[DFT (r2SCAN)] MgAlGeN3 (Pna2_1): theoretical band gap E_g = 3.70 eV
[r²SCAN+U] RuSiO5 (C2/m): theoretical band gap E_g = 1.81 eV
[DFT (r2SCAN)] Tl2MoO6 (P6_3/mcm): theoretical band gap E_g = 0.73 eV
[hybrid DFT (HSE06)] CsGa3Te8Cl12 (P1): theoretical band gap E_g = 1.46 eV
[DFT (r2SCAN)] Th2CoC2 (I4/mmm): theoretical band gap E_g = 0.00 eV
[hybrid DFT (HSE06)] Ca3TbAlTi3O12 (Pc) (remark: 4f levels left out): theoretical band gap E_g = 4.43 eV
[hybrid DFT (HSE06)] CsTlI2Br2 (Pnna): theoretical band gap E_g = 2.71 eV
[G0W0 with spin-orbit coupling] Rb3SbTe4 (Cmc2_1): theoretical band gap E_g = 1.77 eV
[DFT (r2SCAN)] LaVMn2 (P2/c): theoretical band gap E_g = 0.00 eV
[hybrid DFT (HSE06)] Rb2PbAc6SnTe6 (Fm-3m): theoretical band gap E_g = 0.00 eV
[DFT (r2SCAN)] CuFe5N4 (P1): theoretical band gap E_g = 0.00 eV
[r²SCAN+rVV10] MgGaAt5 (I-4): theoretical band gap E_g = 1.54 eV